Calculated properties

When monoclinic WMoO<sub>6</sub> [P2<sub>1</sub>/m, no. 11] ((001)-plane biaxial strain: +3%, cell clamped out of plane) is calculated with GGA-PBE, the average nearest-neighbor distance is 1.842 Å, the smallest first-neighbour distance of molybdenum is 1.724 Å and the longest Mo–neighbour distance in the first coordination sphere is 1.949 Å. We ran PBE+D3(BJ) on trigonal Te [P3121] (+0.75% shear strain between [1-100] and [11-20]) and found that its average nearest-neighbor distance is 2.916 Å, its smallest first-neighbour distance of tellurium is 2.916 Å and its longest Te–neighbour distance in the first coordination sphere is 2.918 Å. We ran GGA-PBE on orthorhombic SrAg<sub>2</sub> [Imma, no. 74] ((001)-plane biaxial strain: +3%, cell clamped out of plane) and found that its average nearest-neighbor distance is 3.057 Å, its smallest first-neighbour distance of strontium is 3.420 Å and its longest Sr–neighbour distance in the first coordination sphere is 4.351 Å. When trigonal HfTiN<sub>2</sub> [P-3m1, no. 164] (keeping the HfMoN<sub>2</sub> lattice) is calculated with GGA-PBEsol, the average nearest-neighbor distance is 2.184 Å and the ⟨d<sub>NN</sub>⟩ (Ti site, 6-fold coordination) is 2.145 Å. We ran GGA-PBEsol on a 2D form of Ti<sub>3</sub>S<sub>4</sub>Se<sub>2</sub> and found that its average nearest-neighbor distance is 2.420 Å, its thickness between the outermost atoms is 3.228 Å, its unit-cell edge length a is 3.383 Å, its lattice parameter b is 17.62 Å and its ⟨d<sub>NN</sub>⟩ (Ti site, 6-fold coordination) is 2.448 Å. When tetragonal PrCuAl<sub>3</sub> [I4mm, no. 107] (under +1.5% shear between [110] and [001]) is calculated with GGA-PBEsol, the average nearest-neighbor distance is 2.538 Å, the smallest first-neighbour distance of praseodymium is 3.098 Å and the longest Pr–neighbour distance in the first coordination sphere is 3.403 Å. We ran GGA-PBEsol on orthorhombic KScHf<sub>2</sub>Se<sub>6</sub> [Amm2, no. 38] (keeping the KYHf<sub>2</sub>Se<sub>6</sub> lattice) and found that its average nearest-neighbor distance is 2.667 Å and its ⟨d<sub>NN</sub>⟩ (Sc site, 5-fold coordination) is 2.742 Å. When a sheet of PtSe2 (+1.2% biaxial strain in its plane) is calculated with GGA-PBE, the average nearest-neighbor distance is 2.538 Å, the thickness between the outermost atoms is 2.567 Å, the smallest first-neighbour distance of selenium is 2.538 Å and the longest Se–neighbour distance in the first coordination sphere is 2.538 Å.